Compound, Space group, Theory, "Absorption cross section per particle volume (C_abs/V) for a small sphere immersed in water, 400 to 700 nm [μm²/μm³]", "Absorption cross section per particle volume (C_abs/V) for a small sphere immersed in water, 700 to 1350 nm [μm²/μm³]"
Ca3Ge2Si2, C2/m, r2SCAN, 13, 6.5
Mg4InGa, P4/mmm, r2SCAN, 7.3, 13